Relaxed structures from a DFT study of these cases:
- an O vacancy with added NH near the interface of amorphous SiO2 on amorphous InGaZnO4
- an O vacancy near the interface of amorphous SiO2 on amorphous InGaZnO4

They can include metastable forms and reference structures, such as a clean host or a free molecule. Learned potentials proposed many of the starting structures, and made any amorphous part.

A periodic cell (Ga20In20O150Si35Zn20), relaxed in r2SCAN:
245
Lattice="11 0 0 0 11 0 0 0 26.3236" pbc="T T T"
O 7.689 10.066 0.131
Si 9.358 10.073 0.108
O 4.699 10.264 0.054
O 6.725 1.868 0.391
Zn 0.46 5.708 0.535
O 1.556 7.398 0.487
O 9.922 0.541 0.559
Zn 8.76 2.112 0.568
O 4.58 3.681 0.578
Ga 6.231 0.139 0.693
O 1.959 2.402 0.655
O 1.957 10.333 0.688
In 5.39 5.779 0.973
O 9.56 5.976 0.955
O 6.684 7.441 1.1
O 10.002 8.986 1.121
In 0.857 0.827 1.598
In 8.659 7.504 1.905
Ga 0.924 8.604 1.899
Zn 2.877 3.704 1.958
O 9.015 3.242 2.077
O 1.024 4.704 2.156
O 6.053 10.801 2.442
O 4.219 5.47 2.631
Zn 4.577 9.476 2.709
Ga 10.623 3.646 2.829
O 2.657 8.537 2.759
O 10.871 7.443 3.042
O 5.983 2.908 3.061
O 0.574 10.23 3.071
O 0.388 2.016 3.222
O 3.54 0.019 3.316
Zn 7.812 2.581 3.423
O 3.307 2.829 3.593
O 8.116 8.582 3.585
Zn 3.593 7.059 3.683
Zn 7.444 10.361 3.739
Ga 5.4 4.514 3.756
O 6.904 5.645 3.817
Zn 0.696 5.888 3.931
In 4.978 1.331 3.977
Ga 2.192 10.048 4.014
O 8.571 0.913 4.093
O 5.081 8.274 4.207
O 10.254 4.516 4.451
In 10.595 0.689 4.702
In 9.892 8.243 4.742
Zn 6.789 7.439 4.777
O 2.349 6.178 4.857
Ga 2.521 2.284 5.132
O 6.238 0.012 5.185
In 8.256 4.953 5.329
O 1.655 0.656 5.369
O 4.718 4.678 5.444
O 7.208 3.151 5.497
O 2.413 9.104 5.535
O 8.546 6.953 5.743
Zn 5.082 9.451 5.835
O 10.126 9.962 5.782
O 4.202 1.941 5.96
O 0.128 7.025 5.979
In 7.83 1.224 6.212
O 1.732 3.62 6.166
Ga 3.053 4.992 6.224
O 9.96 1.894 6.339
Zn 10.78 3.679 6.333
Ga 1.849 7.574 6.352
Ga 5.511 3.556 6.753
O 6.259 8.106 6.798
O 9.34 4.769 7.211
In 2.067 10.551 7.202
O 3.084 6.519 7.282
O 4.165 10.235 7.311
Ga 9.955 6.587 7.394
O 6.498 5.037 7.518
O 6.134 1.918 7.599
Ga 4.54 0.977 7.681
Zn 10.401 9.567 7.678
O 3.853 4.038 7.825
O 7.802 10.75 7.775
Zn 5.25 6.723 7.851
Ga 7.507 8.886 7.911
O 1.388 8.662 7.953
O 9.204 8.145 8.135
O 0.357 0.052 8.433
O 2.801 1.311 8.373
Zn 10.322 1.687 8.351
Ga 7.838 4.137 8.542
Ga 2.407 3.119 8.557
O 0.392 6.077 8.559
O 8.492 2.324 8.665
O 0.55 3.275 8.787
Ga 7.062 0.964 9.085
O 4.279 7.71 9.197
In 2.273 7.041 9.291
O 5.158 0.497 9.577
Ga 10.734 4.764 9.643
O 6.934 8.921 9.665
O 6.516 3.552 9.819
O 8.867 5.117 9.81
In 4.907 9.429 10.007
Zn 0.909 9.733 10.012
Zn 4.891 4.519 10.085
O 3.23 3.134 10.298
In 3.182 1.124 10.718
O 3.357 5.697 10.701
O 1.051 7.957 10.704
O 7.663 0.582 10.803
O 2.864 10.074 10.777
O 10.258 10.364 10.805
O 5.998 6.101 11.009
In 8.39 9.502 11.024
In 7.757 2.68 11.213
Ga 7.81 5.974 11.194
O 0.476 4.992 11.336
O 9.789 2.547 11.354
Zn 2.285 4.269 11.565
Ga 10.557 0.936 11.693
O 8.772 7.447 11.701
O 1.31 1.452 11.789
Ga 4.421 6.638 12.001
O 4.95 8.658 12.123
O 8.145 4.55 12.415
In 0.622 6.955 12.415
O 6.062 2.528 12.473
Zn 10.24 4.021 12.59
O 3.735 1.074 12.837
In 2.919 9.32 12.822
O 2.708 7.257 12.891
O 7.687 9.66 13.053
O 4.8 5.175 13.243
O 9.979 0.207 13.381
O 2.523 3.768 13.43
Si 5.122 1.633 13.452
Zn 8.677 7.967 13.589
O 10.612 8.529 13.564
Ga 5.911 9.305 13.648
Zn 7.95 0.476 13.703
O 10.483 5.707 13.695
In 1.779 1.738 13.848
In 6.762 4.045 13.884
O 1.438 10.448 13.86
O 5.966 0.347 13.953
O 10.864 2.759 14.06
Si 10.881 10.03 14.097
Si 3.839 4.29 14.213
O 8.186 2.313 14.287
O 6.7 7.737 14.424
O 4.776 2.903 14.528
O 4.21 9.339 14.591
Si 9.594 2.663 15.053
Si 9.979 5.613 15.217
O 8.804 6.761 15.406
O 3.511 5.157 15.539
O 6.617 5.224 15.493
O 9.313 4.181 15.584
Si 7.133 6.719 15.611
O 10.388 10.075 15.653
O 2.363 1.855 15.808
O 0.233 5.817 16.185
Si 4.136 9.637 16.19
O 9.871 1.609 16.252
O 5.471 10.487 16.486
O 7.996 10.811 16.539
O 2.798 10.4 16.648
Si 9.598 0.059 16.656
Si 2.561 0.956 17.107
Si 3.669 4.957 17.136
O 6.737 7.305 17.063
O 4.273 8.303 17.073
O 4.503 3.607 17.256
Si 6.633 0.13 17.363
O 6.384 1.723 17.505
Si 0.671 5.53 17.696
O 2.166 4.915 17.76
Si 5.342 7.407 17.884
O 4.554 6.009 17.999
O 1.299 1.083 18.11
O 3.841 1.301 18.076
Si 5.031 2.386 18.119
O 10.06 10.756 18.168
O 0.631 7.005 18.358
O 10.622 4.558 18.47
O 6.639 10.489 18.85
Si 0.023 0.752 19.013
O 10.113 2.065 19.286
O 5.802 8.025 19.323
O 5.407 2.93 19.599
Si 10.355 3.586 19.739
O 2.669 8.1 19.651
Si 1.214 7.402 19.788
Si 5.958 9.529 19.949
O 0.476 0.077 20.402
O 3.151 4.026 20.397
O 4.434 9.922 20.363
O 0.229 8.444 20.528
O 9.095 4.103 20.643
O 0.666 3.544 20.671
Si 4.705 3.803 20.748
O 1.38 6.057 20.657
O 5.322 5.297 20.935
Si 3.404 8.81 20.915
Si 1.808 4.572 21.093
O 6.785 9.66 21.322
Si 0.7 9.781 21.325
O 4.103 7.623 21.788
O 2.256 9.585 21.755
O 4.842 2.984 22.131
Si 5.068 6.368 22.125
Si 8.783 3.967 22.226
O 7.449 3.101 22.495
O 6.523 6.959 22.466
O 1.981 4.63 22.686
O 10.847 9.928 22.666
O 6.086 0.816 22.809
Si 6.777 10.351 22.804
O 10.094 3.353 22.942
O 8.956 8.078 22.884
Si 6.067 2.409 23.01
O 8.597 5.426 22.961
O 8.348 10.641 23.118
Si 7.924 6.89 23.232
O 4.416 5.526 23.379
Si 9.485 9.539 23.397
Si 2.955 4.997 23.904
O 6.108 9.391 23.895
O 5.755 2.811 24.543
Si 10.53 3.36 24.506
O 0.711 2.268 24.693
O 2.359 6.277 24.706
O 2.961 3.63 24.794
O 7.653 6.9 24.837
O 2.846 9.011 25.035
O 9.812 9.564 24.972
O 2.956 0.86 25.087
O 10.866 4.836 25.127
O 9.105 3.061 25.272
Si 2.199 2.303 25.369
In 8.681 5.18 25.645
In 6.195 8.4 25.641
Si 2.763 7.508 25.688
Si 3.108 10.412 25.863
Si 5.894 3.176 26.112
O 4.323 7.223 26.148
O 6.821 4.523 26.299
